orthorhombic Cd₃PbSe₃Te (space group No. 25) by TM (remark: doubtful: it includes the strain energy of another functional's geometry) -> formation energy -0.38 eV/atom
monoclinic O₃SbSr (space group No. 12) by DFT-LDA -> formation energy -2.34 eV/atom
rhombohedral Ni₃Se₂Tl₂ (space group No. 166) by PET-OMat-S (machine-learned potential) -> formation energy -0.20 eV/atom
trigonal BaSn₂Te₃ (space group No. 164), P3m1 atomic arrangement with 17% mixed pairs by vdW-DF3-opt1 (remark: doubtful: it includes the strain energy of another functional's geometry) -> formation energy -0.78 eV/atom
monoclinic O₈P₂RbTa (space group No. 12) by r2SCAN meta-GGA -> formation energy -2.72 eV/atom
orthorhombic Hg₄PbS₂Se₃ (space group No. 44) by r2SCAN meta-GGA -> formation energy -0.24 eV/atom
hexagonal Lu₅SSb₃ (space group No. 193) by r2SCAN meta-GGA -> formation energy -1.28 eV/atom
orthorhombic Au₂GeTe₃ (space group No. 44) by DFT (PBEsol) -> formation energy 0.00 eV/atom
monoclinic C₃H₅AuFAs (space group No. 11) by SevenNet-l3i5+D3(BJ) (machine-learned potential) -> formation energy -0.02 eV/atom
WV3S4Te4 (space group P-6m2) by r²SCAN+D3(BJ) -> formation energy -0.62 eV/atom
tetragonal Ag₅Nb (space group No. 123) by TM (remark: doubtful: it includes the strain energy of another functional's geometry) -> formation energy 0.11 eV/atom
cubic FeGaIrPd (space group No. 216) by r2SCAN meta-GGA -> formation energy -0.34 eV/atom